Computed values

We ran r2SCAN meta-GGA on Ti at the (10-12)[1-210] symmetric tilt grain boundary in hcp Ru (substituting for Ru 1.9 Å from the boundary plane, one solute atom per 0.69 nm²) (remark: this method missed its lab check) and found that its segregation energy from a substitutional site in bulk Ru (negative if bound) is -0.17 eV.